Simulation summary

Within the study of doping limits (r2SCAN+rVV10, against HSE06's band edges), AlGeSe3 in P-31m is found to have a p-type doping limit above the VBM of 0.45 eV. tin(IV) oxide in Pbcn was studied in the study of doping limits (r2SCAN, against HSE06's band edges), where its p-type doping limit above the VBM equals 0.86 eV. Sb2Se2S in Pnma was studied in the study of doping limits (r2SCAN+rVV10, against HSE06's band edges), where its p-type doping limit above the VBM equals 0.19 eV, its depth of the n-type pinning level below the bottom of the conduction band equals 0.35 eV and its higher of the two doping limits, each measured into the gap from its band edge equals 0.35 eV. Within the study of doping limits (r2SCAN+rVV10, against HSE06's band edges), β-InSe in P63/mmc is found to have a p-type doping limit above the VBM of -0.14 eV and a depth of the n-type pinning level below the bottom of the conduction band of -0.87 eV. YInS3 in Pnma was studied in the study of doping limits (r2SCAN, against HSE06's band edges), where its p-type doping limit above the VBM equals 0.13 eV and its depth of the n-type pinning level below the bottom of the conduction band equals 0.27 eV. LiMgAs in F-43m was studied in the study of doping limits (r2SCAN, against HSE06's band edges), where its p-type doping limit above the VBM equals 0.16 eV and its depth of the n-type pinning level below the bottom of the conduction band equals -0.08 eV. BeAl2SiN4 in Pmn2_1 was studied in the study of doping limits (r2SCAN, against HSE06's band edges), where its p-type doping limit above the VBM equals 2.37 eV, its depth of the n-type pinning level below the bottom of the conduction band equals 1.97 eV and its higher of the two doping limits, each measured into the gap from its band edge equals 2.37 eV. Within the study of doping limits (r2SCAN, against HSE06's band edges), 3R-AgScO2 is found to have a p-type doping limit above the VBM of -0.58 eV and a depth of the n-type pinning level below the bottom of the conduction band of 1.07 eV. Cd2SnSiP4 in I-4 was studied in the study of doping limits (r2SCAN+rVV10, against HSE06's band edges), where its p-type doping limit above the VBM equals 0.30 eV and its depth of the n-type pinning level below the bottom of the conduction band equals 0.342 eV. InSiTe3 in R-3 was studied in the study of doping limits (r2SCAN+rVV10, against HSE06's band edges), where its p-type doping limit above the VBM equals 0.13 eV and its depth of the n-type pinning level below the bottom of the conduction band equals -0.248 eV. cadmium carbodiimide in I-42d was studied in the study of doping limits (r2SCAN, against HSE06's band edges), where its p-type doping limit above the VBM equals 1.15 eV. Mg2ZnAs2 in Ibca was studied in the study of doping limits (r2SCAN+rVV10, against HSE06's band edges), where its p-type doping limit above the VBM equals 0.29 eV and its depth of the n-type pinning level below the bottom of the conduction band equals 0.22 eV. Ba2AuBi in Fm-3m was studied in the study of doping limits (r2SCAN, against HSE06's band edges), where its p-type doping limit above the VBM equals 0.37 eV.